- In-Ga-O in the amorphous phase (In:Ga at. ratio 1:2), Ga atom (bonded to 5 O; 3.56 Å from the defect) at interstitial H (charge +1; as a hydroxyl; nearest metals Ga at 2.5 Å, In at 2.6 Å, Ga at 2.7 Å, Ga at 2.8 Å and In at 3.2 Å): r2SCAN (remark: not checked against measurements; a learned potential made the glass; without the cell's charged background, about 0.2 eV higher per unit of positive charge; with the core hole its sign may differ) Ga 1s binding energy shift without final-state effects, relative to the Ga average in the defect-free film -0.04 eV, Ga 1s binding energy shift without final-state effects, relative to the same atom in the absence of the defect 0.09 eV
- beta-Ga2O3 (C2/m), interstitial O next to interstitial O, charge 0, at a 3-fold site of O, C1 but nearly Cs symmetry, atom: one of the defect's two O, with 1 O and 1 Ga as neighbours: r2SCAN Einstein frequency along the stiffest axis (all other atoms fixed) 704 cm⁻¹, Einstein wavenumber along the intermediate principal axis (all other atoms fixed) 470 cm⁻¹, lowest principal Einstein frequency of the atom with the rest of the lattice held fixed 199 cm⁻¹
- WS2, recoiling W atom, 2H polytype, bonded to 6 S, 150-atom cell at 0 K, at r2SCAN+rVV10's lattice, kicked along [0.69 0.31 -1 -0.51], 31° from pointing at a bonded neighbour, on a line that passes 1.2 Å from the S atom 2.1 Å ahead, one trajectory after a recoil of 17.2 eV: r2SCAN (remark: not checked against measurements) maximum potential energy along the trajectory relative to the perfect crystal 14.42 eV
- a-InGaZnO (In:Ga:Zn = 3:1:1), O atom (bonded to 2 In and 2 Zn at 1.89 to 2.21 Å), quenched, defect-free, sample ID 6: r²SCAN with semicore states (remark: such values missed their lab check; a learned potential made the glass) ¹⁷O QCC (C_Q) 1.61 MHz
- amorphous-phase As₂Se₃, one HF molecule: transition-state theory on rev-vdW-DF2 on r²SCAN+rVV10 geometries (remark: not checked against measurements; a learned potential made the glass; uncertain by an order of magnitude or more; a real film may be far more permeable; in some cells a lower path may be missing, or the gas only turns or shifts at the saddle) common logarithm of the infinite-dilution permeability in mol m⁻¹ s⁻¹ Pa⁻¹ at T = 200 °C (median of 5 supercells) -17.5, common logarithm of the infinite-dilution permeability in mol m⁻¹ s⁻¹ Pa⁻¹ at T = 400 °C (median of 5 supercells) -16.7
- monoclinic zirconia (P2₁/c), (Ge_Zr + Ti_Zr) complex, charge -2, atom: Ti with 7 O at 1.85 to 2.37 Å, part of the defect: HSE06 ΔSCF on r²SCAN geometries (remark: such values missed their lab check, which had only other elements; less sure, as charge may have moved towards the hole) Ti 2p binding energy minus that of titanium substituting for zirconium in charge state 0 -1.22 eV
- reactant complex of the gas-phase oxidative addition Rh(acac) + SiHCl3 → RhH(SiCl3)(acac), triplet; acac: acetylacetonate: ωB97X-D3(BJ) (remark: a ground state's spin is unsure) S − ΣS(free reactants) at 298 K, 1 bar -168.6 J/(mol K)
- Ti_Si antisite 3.4 Å below the Si/Ti-terminated TiSi(210) surface, a > c > b: BEEF-vdW on rescaled rev-vdW-DF2 geometries (remark: the same calculation in rev-vdW-DF2 missed its lab check on pure metals) Ti-for-Si substitution energy vs. solid titanium and silicon 2.72 eV, E_seg (vs. equivalent site 5.0 Å deep, negative when this site is preferred) 0.06 eV
- amorphous In-Zn oxide (In:Zn = 1:1), Zn atom (bonded to 3 O; to 4 O without the defect; 1.60 Å from the defect) at an O vacancy with one H 3.4 Å away (charge -1; as H on metal; the missing O was bonded to 3 In and 1 Zn; the metals nearest to the vacant site are Zn at 1.6 Å, In at 1.9 Å, In at 1.9 Å, In at 2.8 Å and In at 3.4 Å): r2SCAN (remark: not checked against measurements; a learned potential made the glass; it may ionize in a larger cell; metals trap two of the electrons, and in HSE06 such forms are almost never as stable as charge +1; without the cell's charged background, about 0.2 eV higher per unit of positive charge; with the core hole its sign may differ) Zn 1s binding energy shift without final-state effects, relative to the Zn average in the defect-free film 0.88 eV, Zn 1s binding energy shift without final-state effects, relative to the same atom in the absence of the defect 0.67 eV
- gas-phase protolysis NiCp2 + CH3SH → Ni(CH3S)Cp + CpH: PBE0-D3(BJ)//ωB97X-D3(BJ) (remark: the same calculation in ωB97M-V missed its lab check on transition metals' reaction enthalpies) 298 K reaction enthalpy 59.8 kJ mol⁻¹
- B-site-doped BAs (F-43m) with 5.7×10²⁰ Si atoms per cm³ (1.56% of that sublattice), periodic neutral impurities, r2SCAN lattice of the undoped host, spin-orbit coupling neglected: TASK on r²SCAN geometries (remark: the same calculation in HSE06 missed its lab check) calculated change in the gap between the host-like VBM and CBM on doping -0.049 eV
- zinc-blende GaP (F-43m), As on Ga's site, charge -1, spin 1/2, about C3v symmetry, nucleus: P with 4 Ga at 2.35 to 2.36 Å, 5.39 Å from the atom with the most spin, mean of 3 alike: HSE06 ∫(ρ↑ − ρ↓) dV over the atom's Voronoi cell 0.012 electrons, net s-electron spin within the atom's projector augmented-wave sphere 0.002 electrons, integrated p spin density inside the atomic PAW sphere 0.004 electrons
- Ga-Zn-O in the amorphous phase (Ga:Zn at. ratio 1:1), Zn atom (bonded to 4 O at 1.85 to 2.03 Å), quenched, defect-free, sample ID 3: r²SCAN with semicore states (remark: such values missed their lab check; a learned potential made the glass) electric quadrupole interaction constant C_Q(⁶⁷Zn) -25.1 MHz
- Ta(NtBu)(NEt2)3 adsorbed on Ge(100)-(2×1), with one H on each dimer atom, not dissociated, surface concentration 0.39E14 cm-2: HSE06-D3//r²SCAN+rVV10 (remark: not checked against measurements) adsorbate binding energy Eb (more negative = stronger binding) -1.03 eV
- HfB₂ (hafnium diboride) (P6/mmm), Mg_Hf, chemical-potential range limited by precipitation of the pure elements or by vacancies forming spontaneously, without other compounds as competing phases: r2SCAN (remark: not checked against measurements; may not be converged with the cell's size) dissolution energy of Mg from bulk Mg (Hf-rich) 2.56 eV, dissolution energy of Mg from bulk Mg (B-rich) -0.65 eV
- an O vacancy in amorphous In-Ta oxide (In:Ta = 5:1), Fermi level at the conduction band minimum, against ½O2: HSE06 (remark: a learned potential made the glass; not checked against measurements; single trapped electrons weren't searched, and may be lower in hybrids) standard deviation of the formation energy over sites, charge state +2 0.82 eV
- aqueous cleavage of the Si-Si bond of SiH(OH)-SiH2 in the ring SiH(OH)(SiH2)5 (a cluster model of amorphous silicon) by F⁻, 3 additional explicit water molecules, 1 M etchant, associative mechanism: ωB97M-V/SMD//B3LYP-D4 (remark: this method missed its lab check; rough, as its top isn't a saddle) in vacuo electronic energy contribution to the free energy of activation at 25 °C -137.6 kJ mol⁻¹, implicit solvation contribution to the free energy barrier at 25 °C 109.4 kJ mol⁻¹, ΔZPVE term in ΔG‡ (25 °C) 10.3 kJ mol⁻¹, ΔH_therm contribution to ΔG‡(25 °C) -4.1 kJ mol⁻¹, entropy correction (-TΔS) to the Gibbs activation energy at 25 °C 65.6 kJ mol⁻¹
- a-InGaZnO (In:Ga:Zn = 3:2:1), Zn atom (neighbours O at 1.92, 2.00, 2.01 and 2.05 Å; nearest metal Ga at 2.99 Å; 2.05 Å from the defect) at an O vacancy with one H 3.4 Å away (charge 0; as H on metal; the missing O was bonded to 1 Ga and 3 Zn; the metals nearest to the vacant site are Zn at 1.7 Å, Ga at 1.8 Å, Zn at 2.0 Å, In at 3.2 Å and Ga at 3.5 Å): LAK on r²SCAN geometries (remark: a learned potential made the glass; this form is never the stable one in HSE06) s-channel spin population in the atom's projector augmented-wave sphere -0.003 electrons, p component of the local spin magnetization in the PAW sphere -0.002 electrons, spin-up minus spin-down d occupation in the atom's PAW sphere 0.006 electrons
- single Ru adatom at a densely packed step edge of Nb(110): transition-state theory on r²SCAN+rVV10 with PBEsol's prefactor (remark: this method missed its lab check on barriers; the adatom is metastable, as it's lower once it enters or rearranges the surface; the slab's magnetism may be an artefact) Γ_edge per path for hops along the step foot at 25 °C 120000 s⁻¹, Γ_edge per path for hops along the step foot at 100 °C 3.4e+06 s⁻¹, Γ_edge per path for hops along the step foot at 250 °C 1.5e+08 s⁻¹, Γ_edge per path for hops along the step foot at 400 °C 1.3e+09 s⁻¹
- the reaction Co(tmeda)Cl* → CoCl* + tmeda* on Co/Si-terminated CoSi(100), tmeda: tetramethylethylenediamine: r²SCAN+rVV10//rev-vdW-DF2 (remark: the same calculation in rev-vdW-DF2 missed its lab check; the energy of spin polarization is rev-vdW-DF2's; the slab's lower magnetic state isn't used) Ea from the adsorbed reactant 0.81 eV
- SiH₂I₂(ads) → SiHI₂(ads) + H(ads) on Si-terminated tetragonal WSi₂(112), CH₃-precovered at 4.8 nm⁻², surface cell area 1.24 nm²: rev-vdW-DF2 (remark: not checked against measurements; the surface itself rearranges; the layer rearranges into a higher form than its reference, and a lower one may exist) reaction energy relative to isolated adsorbed species, without coadsorbate interactions -0.23 eV
- substitutional nitrogen (N_O) near the interface in an amorphous Al₂O₃-on-In₃GaZn₂O₈ stack, both layers amorphous, 0.1 Å deep in the a-In₃GaZn₂O₈ layer measured from interface 1, bonded to 1 Al, 1 Ga and 1 In: HISS (remark: one site in one model; includes a wider rearrangement of the stack; not converged with the cell's size; an unsure charge correction; its depth differs with its charge; the same calculation in HSE06 missed its lab check) disproportionation energy U_eff for 2 D^q → D^(q+1) + D^(q−1), q = +4 0.90 eV, disproportionation energy U_eff for 2 D^q → D^(q+1) + D^(q−1), q = +3 0.88 eV, disproportionation energy U_eff for 2 D^q → D^(q+1) + D^(q−1), q = +2 -0.13 eV
- α-cristobalite SiO2(101) with 4.9 single silanols per nm², band of the antisymmetric Hf-N stretch of N bonded to two C and Hf (mixed with the rock of CH3 bonded to N; symmetric N-C stretch of CH3 bonded to N; one mode per cell) at the reacting site after the step O-H* + HfCp(NMe2)3 → O-Hf(NMe2)3* + CpH, 1.6 nm² cell: rev-vdW-DF2 (remark: the product may have lower forms) bond length averaged over the stretching bonds 2.040 Å
- wurtzite AlN (P63mc), Si on Al's site next to a vacancy of Al, charge 0, spin 1, about C1 symmetry, nucleus: Si with 4 N at 1.69 to 1.80 Å, part of the defect, 5.01 Å from the atom with the most spin: HSE06 (remark: the isotropic part lacks core polarization) eigenvalue of A(²⁹Si) closest to zero 0.29 MHz, ²⁹Si principal hyperfine coupling constant (intermediate in magnitude) 0.84 MHz, largest-magnitude principal value of the ²⁹Si hyperfine tensor 0.93 MHz
- GaN(101̄0) with one NH₂ adsorbed at each top-layer Ga site and one H at each top-layer N site, adsorbed product of the step NH2* + H2S → SH* + NH3, surface coverage 1.01 nm⁻²: r²SCAN on r²SCAN+rVV10 geometries (remark: the product may have lower forms) change in vacuum level on adsorption (after minus before) 0.42 eV
- amorphous In-Ga oxide (In:Ga = 2:1), In atom (bonded to 6 O at 2.10 to 2.26 Å), defect-free, quenched sample 4: r²SCAN with semicore states (remark: such values missed their lab check, which had only other elements; a learned potential made the glass) C_Q (e²qQ/h) of ¹¹⁵In -196 MHz
- rock-salt tantalum carbide (Fm3̄m), migration of the Au_Ta–V_Ta pair, path: the lowest for long-range travel: PBEsol (remark: a rival form or path lies close; not checked against measurements) lowest principal value of the migration dipole tensor, P_saddle − ⟨P_ground⟩ with the ground state averaged over its orientations (positive when it dilates the lattice) 0.6 eV, second-largest eigenvalue of the migration dipole tensor P_sad − ⟨Pgs⟩, ground state averaged over its orientations, positive sign for dilation 10.9 eV, maximum eigenvalue of the elastic dipole difference P_saddle − ⟨Pgs⟩, with ⟨ ⟩ the average over orientations (positive = expansive) 13.5 eV
- perovskite CaTiO3 with 1 Bi for Ca and 1 K for Ca in 8 formula units, lowest arrangement found, stress-free, space group Pmm2, pseudocubic axes a ≤ b ≤ c, single domain at 0 K and fixed strain: r²SCAN+rVV10 with PBEsol's Born charges and ε∞ (remark: this method missed its lab check; the perovskite cell's tilts and polarity may come from its cation order; functionals give different space groups; the cell is polar, so this may be a frozen ferroelectric's response; r2SCAN+rVV10 overestimates undoped CaTiO3's permittivity) large-signal permittivity along b over ±1 MV/cm 209, b-axis polarization induced by an electric field of 1 MV/cm 18.43 μC/cm², b-axis energy storage density (ESD) at 1 MV/cm 6.89 J/cm³
- HfZrO₄ (HZO) (Pc), (Ti_Hf + Y_Hf) complex, polar orthorhombic phase, Hf and Zr in alternate (001) planes, charge 0, spin 1/2, about C1 symmetry, nucleus: Zr with 7 O at 2.03 to 2.25 Å, 3.18 Å from the atom with the most spin: DD-PBE0 on HSE06 geometries (remark: hardly checked against measurements for such a metal; a lower, rearranged state exists; the isotropic part is numerically unsure by about 3 MHz; the isotropic part lacks core polarization) ⁹¹Zr isotropic hyperfine coupling constant 2.69 MHz
- reaction Ti(CH3)2Cp2* → Ti(CH3)2(Cp)* + (Cp)* on Si-terminated C54-TiSi2(111) precovered with 5.5 I per nm², surface cell area 1.82 nm²: RPBE//rev-vdW-DF2 (remark: DFT didn't follow the whole path; it binds differently on the clean surface) transition-state energy relative to that on the clean surface, both referenced to the gas phase 0.59 eV
- aqueous reaction H2O2 + [Si(OH)3(OB(OH)3)]⁻ → Si(OH)3(OOH) + [B(OH)4]⁻, 1 M undissociated species in pure water, implicit solvent only: r²SCAN-D4/SMD//B3LYP-D4 (remark: checked against only a few measurements; continuum solvation is poor at so high a charge) Gibbs free energy change for the reaction at 25 °C 33.8 kJ mol⁻¹
- amorphous In-Ga-Zn oxide (In:Ga:Zn = 4:1:1), O atom (bonded to 2 In and 1 Ga; 2.76 Å from the defect) at interstitial H (charge +1; as a hydroxyl; nearest metals In at 2.5 Å, Zn at 2.5 Å, In at 2.6 Å, In at 2.8 Å and In at 3.0 Å): LAK on r²SCAN geometries (remark: such values missed their lab check; a learned potential made the glass) ¹⁷O QCC (C_Q) 4.98 MHz